DFT results

Ti3V3Ge2B [P-62m] by r2SCAN → mass density 6.00 g/cm^3, formation energy ΔEcp relative to the most competing phases 41 meV atom⁻¹, cohesive energy Ec 5.29 eV per atom, DOS at EF 0.56 per eV per atom
Ba2Br3I3Sr [P-6] by r2SCAN+rVV10 → mass density 5.10 g/cm^3, cohesive energy Ec 3.99 eV per atom
FeV2Se4 [P2/m] by r2SCAN → mass density 5.73 g/cm^3, formation energy ΔEcp relative to the most competing phases 58 meV atom⁻¹, cohesive energy Ec 4.22 eV per atom, DOS at EF 0.50 per eV per atom
BaO7Te2 [Imma] by r2SCAN → mass density 5.39 g/cm^3, formation energy ΔEcp relative to the most competing phases 119 meV atom⁻¹, cohesive energy Ec 4.08 eV per atom
Cs4F2Fe4O7 [P-3] by PBE → mass density 4.03 g/cm^3, formation energy ΔEcp relative to the most competing phases -17 meV atom⁻¹, cohesive energy Ec 4.46 eV per atom
BaBiFMn [P4/nmm] by r2SCAN → mass density 6.81 g/cm^3, formation energy ΔEcp relative to the most competing phases -49 meV atom⁻¹, cohesive energy Ec 4.07 eV per atom
BeTe [P42/mnm] by r2SCAN → mass density 4.77 g/cm^3, formation energy ΔEcp relative to the most competing phases 70 meV atom⁻¹, cohesive energy Ec 3.43 eV per atom; vs measured: BeTe (F-43m): density = 5.09 g/cm³, cohesive energy = 661 kJ/mol (heats of formation)
WFe3B2 [P6/mmm] by PBE → mass density 10.61 g/cm^3, formation energy ΔEcp relative to the most competing phases 166 meV atom⁻¹, cohesive energy Ec 6.12 eV per atom, DOS at EF 0.55 per eV per atom
BO4ScSr [Pnma] by r2SCAN → mass density 3.93 g/cm^3, formation energy ΔEcp relative to the most competing phases 31 meV atom⁻¹, cohesive energy Ec 6.65 eV per atom
F7MnRbZr [Cmcm] by r2SCAN+U → mass density 3.99 g/cm^3, formation energy ΔEcp relative to the most competing phases -7 meV atom⁻¹
GeLi2O5V [P4/nmm] by r2SCAN → mass density 3.78 g/cm^3, formation energy ΔEcp relative to the most competing phases 6 meV atom⁻¹, cohesive energy Ec 5.19 eV per atom
SrUO4 [R-3m] by PBE → mass density 7.71 g/cm^3, cohesive energy Ec 6.58 eV per atom
stannane [C2/c] by rev-vdW-DF2 → mass density 2.56 g/cm^3, formation energy ΔEcp relative to the most competing phases 276 meV atom⁻¹
K2NiSb2 [Cmmm] by r2SCAN → mass density 4.19 g/cm^3, formation energy ΔEcp relative to the most competing phases 136 meV atom⁻¹, cohesive energy Ec 2.62 eV per atom, DOS at EF 0.52 per eV per atom
CaGe2Ir3 [P6/mmm] by r2SCAN → mass density 12.24 g/cm^3, formation energy ΔEcp relative to the most competing phases 59 meV atom⁻¹, cohesive energy Ec 5.76 eV per atom, DOS at EF 0.40 per eV per atom
Ni2Si3U [I4/mmm] by r2SCAN → mass density 8.07 g/cm^3, formation energy ΔEcp relative to the most competing phases 45 meV atom⁻¹, cohesive energy Ec 5.36 eV per atom, DOS at EF 0.55 per eV per atom
Mn4O3F4 [Fdd2] by r2SCAN+U → mass density 4.44 g/cm^3, formation energy ΔEcp relative to the most competing phases 126 meV atom⁻¹
Ce3PaSc2 [I41/amd] by r2SCAN → mass density 7.88 g/cm^3, formation energy ΔEcp relative to the most competing phases 98 meV atom⁻¹, cohesive energy Ec 4.29 eV per atom, DOS at EF 1.78 per eV per atom
Mg3SnI4 [P21/m] by r2SCAN+rVV10 → mass density 3.79 g/cm^3, formation energy ΔEcp relative to the most competing phases 200 meV atom⁻¹, cohesive energy Ec 2.61 eV per atom
scheelite-type silver perrhenate by r2SCAN+rVV10 → mass density 7.36 g/cm^3, formation energy ΔEcp relative to the most competing phases -151 meV atom⁻¹, cohesive energy Ec 5.19 eV per atom; vs measured: density = 7.05 g/cm³ (298 K)
Al2La3Pt7 [R-3m] by PBE → mass density 13.07 g/cm^3, formation energy ΔEcp relative to the most competing phases 13 meV atom⁻¹, cohesive energy Ec 5.95 eV per atom, DOS at EF 0.49 per eV per atom
tetragonal scheelite thallium perrhenate by PBE → mass density 6.33 g/cm^3, formation energy ΔEcp relative to the most competing phases -271 meV atom⁻¹, cohesive energy Ec 5.32 eV per atom; vs measured: TlReO4 (phase not stated): density = 6.89 g/cm³
FeLiS2 [I-42d] by r2SCAN → mass density 2.67 g/cm^3, formation energy ΔEcp relative to the most competing phases -27 meV atom⁻¹, cohesive energy Ec 3.99 eV per atom
Lu2Tl3 [Fdd2] by r2SCAN → mass density 12.46 g/cm^3, formation energy ΔEcp relative to the most competing phases 15 meV atom⁻¹, cohesive energy Ec 3.24 eV per atom, DOS at EF 0.61 per eV per atom
Ba2CoNiO6 [Pmma] by r2SCAN → mass density 6.18 g/cm^3, formation energy ΔEcp relative to the most competing phases -3 meV atom⁻¹, cohesive energy Ec 5.05 eV per atom, DOS at EF 0.23 per eV per atom
AlHfOs2 [Fm-3m] by r2SCAN → mass density 15.81 g/cm^3, formation energy ΔEcp relative to the most competing phases 65 meV atom⁻¹, cohesive energy Ec 7.11 eV per atom, DOS at EF 0.80 per eV per atom
ClI2Rb [P213] by r2SCAN+rVV10 → mass density 3.96 g/cm^3, cohesive energy Ec 2.36 eV per atom
Bi9Ca3Cu2Pr6 [P-3] by PBE → mass density 7.55 g/cm^3, formation energy ΔEcp relative to the most competing phases 24 meV atom⁻¹, DOS at EF 0.17 per eV per atom
O13Ra11V [P4/mmm] by r2SCAN+U → mass density 8.49 g/cm^3, formation energy ΔEcp relative to the most competing phases 40 meV atom⁻¹, DOS at EF 0.03 per eV per atom
Th3Mn2Co3Al [Amm2] by r2SCAN → mass density 9.89 g/cm^3, cohesive energy Ec 4.90 eV per atom, DOS at EF 0.64 per eV per atom
pyrite-type osmium ditelluride by PBE → mass density 10.92 g/cm^3, formation energy ΔEcp relative to the most competing phases 12 meV atom⁻¹, cohesive energy Ec 4.46 eV per atom, DOS at EF 0.05 per eV per atom
Mg3BN3 [P4/mmm] by r2SCAN → mass density 2.80 g/cm^3, formation energy ΔEcp relative to the most competing phases 65 meV atom⁻¹, cohesive energy Ec 4.66 eV per atom; vs measured: Mg3BN3 (tetragonal, high-pressure phase): density = 2.8 g/cm³ (calculated from lattice parameters)